RPBE on rescaled rev-vdW-DF2 geometries predicts that Si-terminated C54-TiSi₂(111) with one Ti atom 1.8 Å below the surface replaced by W (crystal axes a, b, c in order of increasing length) (remark: the same calculation in rev-vdW-DF2 missed its lab check on pure metals; the clean surface is partly reconstructed) has an E_sub (W replacing Ti, solid W and Ti as references) of 1.16 eV and a solute segregation energy (zero at the corresponding site 4.7 Å deep, negative where this site is more stable) of 0.43 eV.
RPBE on rescaled rev-vdW-DF2 geometries gives stepped Mo(321) with one Mo atom at a depth of 4.0 Å replaced by Mg (remark: the same calculation in rev-vdW-DF2 missed its lab check on pure metals) an E_sub (Mg replacing Mo, solid Mg and Mo as references) of 0.80 eV.
r²SCAN+rVV10 on rescaled rev-vdW-DF2 geometries gives a single tin atom substituted into the ruthenium lattice 2.1 Å beneath the (0001) face (remark: the same calculation in rev-vdW-DF2 missed its lab check on pure metals) an impurity formation energy E_form for Sn in place of Ru, relative to the elemental solids α-Sn and Ru of 0.70 eV and a solute segregation energy (zero at the corresponding site 4.2 Å deep, negative where this site is more stable) of -0.02 eV.
r²SCAN+rVV10 on rescaled rev-vdW-DF2 geometries gives substitutional Ni at the Ti site 1.3 Å below the Al-terminated γ-TiAl(110) surface (Miller indices refer to the four-atom cell) (remark: the same calculation in rev-vdW-DF2 missed its lab check on pure metals; the slab may have a lower magnetic state) an E_sub (Ni replacing Ti, vs. solid Ti and FM solid Ni) of 0.34 eV and a solute segregation energy (zero at the corresponding site 4.2 Å deep, negative where this site is more stable) of -0.07 eV.
BEEF-vdW on rescaled rev-vdW-DF2 geometries gives Mg in place of one Si atom 1.4 Å below the Si-terminated NiSi2(111) surface (remark: the same calculation in rev-vdW-DF2 missed its lab check on pure metals) an E_sub (Mg replacing Si, solid Mg and Si as references) of 0.29 eV and a solute segregation energy (zero at the corresponding site 4.6 Å deep, negative where this site is more stable) of 0.61 eV.
BEEF-vdW on rescaled rev-vdW-DF2 geometries predicts that the Sn_Al defect 4.3 Å beneath the Al/Rh-terminated (110) surface of RhAl (remark: the same calculation in rev-vdW-DF2 missed its lab check on pure metals) has an impurity formation energy E_form for Sn in place of Al, relative to the elemental solids α-Sn and Al of 2.14 eV.
RPBE on rescaled rev-vdW-DF2 geometries gives the P_Al defect 4.2 Å beneath the Al/Ru-terminated (110) surface of RuAl (remark: the same calculation in rev-vdW-DF2 missed its lab check on pure metals) a reaction energy of P-for-Al substitution by PH₃ gas, with 3/2 H₂(g) and solid Al as by-products of 0.06 eV.
RPBE on rescaled rev-vdW-DF2 geometries gives the Cu_Co defect 1.9 Å beneath the Co/Si-terminated (110) surface of CoSi₂ (remark: the same calculation in rev-vdW-DF2 missed its lab check on pure metals) a Cu_Co defect formation energy (μ_Cu from solid Cu, μ_Co from ferromagnetic bulk Co) of 1.34 eV and a solute segregation energy (zero at the corresponding site 3.8 Å deep, negative where this site is more stable) of -0.08 eV.
RPBE on rescaled rev-vdW-DF2 geometries gives the Ni/Si-terminated NiSi(111) slab with Ir substituted for one of its top-layer Si atoms (off-site relaxation of Ir, indices for a cell with b < a < c) (remark: the same calculation in rev-vdW-DF2 missed its lab check on pure metals; a host atom moved far off its site) an E_sub (Ir replacing Si, solid Ir and Si as references) of 0.88 eV and a solute segregation energy (zero at the corresponding site 4.9 Å deep, negative where this site is more stable) of -1.03 eV.
BEEF-vdW on rescaled rev-vdW-DF2 geometries gives one S atom in Rh(100) (substitutional site, top surface layer) (S does not stay on-site when relaxed) (remark: the same calculation in rev-vdW-DF2 missed its lab check on pure metals) an energy to replace one rhodium atom with sulfur, using gaseous H₂S minus H₂ as the source and solid rhodium as the sink of -1.68 eV and a solute segregation energy (zero at the corresponding site 3.7 Å deep, negative where this site is more stable) of -2.92 eV.
rev-vdW-DF2 gives ruthenium incorporated substitutionally at one site in the highest atomic plane of the stepped iridium (211) surface (remark: this method missed its lab check on pure metals) an E_sub (Ru replacing Ir, solid Ru and Ir as references) of 0.12 eV and a solute segregation energy (zero at the corresponding site 4.6 Å deep, negative where this site is more stable) of 0.29 eV.
BEEF-vdW on rescaled rev-vdW-DF2 geometries gives C in place of one Ni atom 5.2 Å below the ferromagnetic Ni(100) surface (C relaxes off the site) (remark: the same calculation in rev-vdW-DF2 missed its lab check on pure metals) a substitutional defect formation energy E_f (μ_C from gas-phase CH₄ minus 2 H₂, μ_Ni from the ferromagnetic elemental solid) of 3.21 eV.
rev-vdW-DF2 gives Sb_Al in NiAl(110) (top surface layer, Al/Ni-terminated) (remark: this method missed its lab check on pure metals) a reaction energy of Sb-for-Al substitution by SbH₃ gas, with 3/2 H₂(g) and solid Al as by-products of -1.43 eV and a solute segregation energy (zero at the corresponding site 4.2 Å deep, negative where this site is more stable) of -2.07 eV.
rev-vdW-DF2 predicts that Si in place of one Mo atom 4.6 Å below the Si-terminated hexagonal MoSi2(10-11) surface (remark: this method missed its lab check on pure metals) has an E_sub (Si replacing Mo, solid Si and Mo as references) of 4.12 eV.
rev-vdW-DF2 gives Al-terminated Al₃Ta(110) with one Ta atom 1.3 Å below the surface replaced by Si (Si does not stay on-site when relaxed) (remark: this method missed its lab check on pure metals) an E_sub (Si replacing Ta, solid Si and Ta as references) of 2.00 eV and a solute segregation energy (zero at the corresponding site 4.0 Å deep, negative where this site is more stable) of -0.21 eV.
r²SCAN+rVV10 on rescaled rev-vdW-DF2 geometries gives substitutional Pt on one Si site 1.5 Å below the Si-terminated IrSi(011) surface (b < a < c setting) (remark: the same calculation in rev-vdW-DF2 missed its lab check on pure metals) an E_sub (Pt replacing Si, solid Pt and Si as references) of 2.72 eV.
RPBE on rescaled rev-vdW-DF2 geometries gives Ru in place of one Si atom in the top plane of the Ru/Si-terminated CsCl-type RuSi(110) surface (remark: the same calculation in rev-vdW-DF2 missed its lab check on pure metals) an E_sub (Ru replacing Si, solid Ru and Si as references) of 2.30 eV and a solute segregation energy (zero at the corresponding site 4.2 Å deep, negative where this site is more stable) of -0.56 eV.
BEEF-vdW on rescaled rev-vdW-DF2 geometries gives Si-terminated TaSi₂(101̄2) with one Ta atom 0.8 Å below the surface replaced by In (In does not stay on-site when relaxed) (remark: the same calculation in rev-vdW-DF2 missed its lab check on pure metals) a reaction energy of In-for-Ta substitution by InH₃ gas, with 3/2 H₂(g) and solid Ta as by-products of -0.51 eV and a solute segregation energy (zero at the corresponding site 4.2 Å deep, negative where this site is more stable) of -3.13 eV.
rev-vdW-DF2 gives Ru in place of one Zr atom 4.3 Å below the Si-terminated ZrSi2(021) surface (axes c < a < b) (remark: this method missed its lab check on pure metals) an E_sub (Ru replacing Zr, solid Ru and Zr as references) of 2.77 eV and a solute segregation energy (zero at the corresponding site 4.6 Å deep, negative where this site is more stable) of 0.08 eV.
r²SCAN+rVV10 on rescaled rev-vdW-DF2 geometries gives the Si_Al defect 4.1 Å beneath the Al/Co-terminated (110) surface of CoAl (remark: the same calculation in rev-vdW-DF2 missed its lab check on pure metals; the slab may have a lower magnetic state) an E_sub (Si replacing Al, solid Si and Al as references) of -0.05 eV.
r²SCAN+rVV10 on rescaled rev-vdW-DF2 geometries gives Ru substituting for one Al atom in the outermost atomic layer of Al-terminated Al₃Ti(110) (remark: the same calculation in rev-vdW-DF2 missed its lab check on pure metals) an E_sub (Ru replacing Al, solid Ru and Al as references) of 0.78 eV and a solute segregation energy (zero at the corresponding site 5.4 Å deep, negative where this site is more stable) of 0.45 eV.
RPBE on rescaled rev-vdW-DF2 geometries gives the Si-terminated tetragonal WSi₂(112) surface with one Si atom at 2.5 Å depth replaced by S (remark: the same calculation in rev-vdW-DF2 missed its lab check on pure metals) an energy to replace one silicon atom with sulfur, using gaseous H₂S minus H₂ as the source and solid silicon as the sink of 1.53 eV and a solute segregation energy (zero at the corresponding site 4.4 Å deep, negative where this site is more stable) of -0.07 eV.
r²SCAN+rVV10 on rescaled rev-vdW-DF2 geometries gives Si-terminated NbSi₂(101̄2) with one Nb atom 3.3 Å below the surface replaced by Sn (remark: the same calculation in rev-vdW-DF2 missed its lab check on pure metals; metastable, as a structure with a displaced host atom lies lower) an impurity formation energy E_form for Sn in place of Nb, relative to the elemental solids α-Sn and Nb of 4.47 eV and a solute segregation energy (zero at the corresponding site 4.1 Å deep, negative where this site is more stable) of -0.44 eV.
r²SCAN+rVV10 on rescaled rev-vdW-DF2 geometries predicts that Zn in place of one Co atom 4.3 Å below the Co/Si-terminated CoSi(100) surface (remark: the same calculation in rev-vdW-DF2 missed its lab check on pure metals; the slab may have a lower magnetic state; the clean slab may be magnetic) has a Zn_Co defect formation energy (μ_Zn from solid Zn, μ_Co from ferromagnetic bulk Co) of 1.96 eV.